Within LAK with a full core hole on r²SCAN geometries, an O atom (neighbours In at 2.03 Å (which has 5 O), In at 2.15 Å (5 O), In at 2.28 Å (6 O)) in amorphous InGaZnO4 (cooled at 270 K/ps) (defect-free, quenched sample 8, 1 eV broadening, energy scale calibrated to ZnO's measured peak) (remark: not checked against measurements; a learned potential made the glass) is found to have a cross section at the 1st of 4 maxima in the O K-edge NEXAFS spectrum of 1.01 Mb, a peak absorption cross section at the oxygen K edge (2nd peak out of 4) of 0.73 Mb, a peak absorption cross section σ_peak at the oxygen K edge (3rd peak out of 4) of 0.42 Mb and an O K-edge XAS peak cross-section (peak 4 of 4) of 0.50 Mb.

the reaction Ti(CH3)Cl3* + H* → TiCl3* + CH4* on Al-terminated γ-TiAl(110) precovered with 8.8 H per nm² (supercell area of 1.37 nm²) was studied in optB88-vdW//rev-vdW-DF2 (remark: the same calculation in rev-vdW-DF2 missed its lab check on clean surfaces' barriers), where its barrier height from the separately adsorbed reactants equals 0.96 eV and its difference in gas-referenced transition-state energy between the covered and clean surfaces (covered − clean) equals -0.35 eV.

the aqueous cleavage of the Zr-O bond of Zr(OH)3-OZr(OH)3 (a cluster model of ZrO2) by H2PO4⁻ (3 further explicit waters, etchant at 1 mol/L, a path on which the metal first binds the new group) was studied in LC-ωPBE-D3(BJ)/SMD//B3LYP-D4 (remark: this method missed its lab check; the metal has fewer neighbors than in many solids, so may react far more easily than its film; the metal may hold too few waters; ωB97M-V's barriers on metals are below measured ones; forms with a further bridge, which can be much lower, were left out), where its Gibbs free energy of activation ΔG‡ at 25 °C for the greatest climb from the reactants or any previously reached minimum equals 44.3 kJ/mol and its common logarithm of the transition-state theory (TST) rate per bond per second in 1 molar etchant at 25 °C equals 5.0.

An O atom (bonded to 4 In; to 3 In without the defect; 3.64 Å from the defect) at an O vacancy with one H 2.6 Å away (charge -1; as H on metal; the missing O was bonded to 4 In; the metals nearest to the vacant site are In at 1.8 Å, In at 2.1 Å, In at 2.3 Å, In at 3.0 Å and In at 3.9 Å) in amorphous In2O3 was studied in HSE06 on r²SCAN geometries (remark: such values missed their lab check; a learned potential made the glass; it may ionize in a larger cell; metals trap two of the electrons, and in HSE06 such forms are almost never as stable as charge +1), where its ¹⁷O QCC (C_Q) equals -3.18 MHz.

Within HSE, the (Se_Si + Clᵢ) complex in Si (elemental silicon) (charge 0, spin 1/2, about Cs symmetry, nucleus: Si with 4 Si at 2.35 to 2.36 Å, 4.65 Å from the atom with the most spin, mean of 2 alike) (remark: probably depends on the cell's size; sensitive to the k-mesh; the isotropic part lacks core polarization) is found to have a ²⁹Si isotropic hf coupling (Axx + Ayy + Azz)/3 of -21.7 MHz and an anisotropic HF interaction constant b for ²⁹Si (defined by A∥ = a + 2b) of -0.18 MHz.

the reaction MoO2Br2* → MoOBr2* + O* on Mo(321) precovered with 12.6 NH per nm² (1.11 nm² cell) was studied in r²SCAN+rVV10//rev-vdW-DF2 (remark: the same calculation in rev-vdW-DF2 missed its lab check on clean surfaces' barriers; it may split as it lands; a ligand has nearly left the adsorbed molecule; the barrier may be far too high, as the top wasn't joined to the reactant; no saddle, as the path falls straight to the products), where its energy barrier of the proposed pathway from the adsorbed reactant equals 0.75 eV.

Within HISS, the near-interface C_Si centre for SiO₂ on the polar faces of 4H-SiC, interface model 3 (5.1 Å into amorphous SiO₂ from interface 1 (Si face, (0001), of 4H-SiC), site bonded to 4 O) (remark: one site in one model; one charge is only metastable; includes a wider rearrangement of the stack; its depth differs with its charge; the same calculation in HSE06 missed its lab check) is found to have a defect level (-1/-2) above EV of 4H-SiC of 4.52 eV.

A (111)-oriented surface of LiF (lithium fluoride) (Fm3̄m, cubic) (Li termination, outermost surface Li site, 16.1 Å slab with F-terminated back face, cleaved at a 1.15 Å interplanar gap, geometry optimized with 1×1 periodicity) was studied in r²SCAN (remark: a lower structure may be missing; may depend on the slab's thickness), where its outward displacement from the ideal bulk position equals -0.09 Å, its displacement parallel to the surface from the ideal bulk site equals 0.00 Å, its partial charge from Bader analysis equals 0.76 e, its closest Li-F contact equals 1.913 Å and its site-resolved magnetic moment equals 0.01 μB.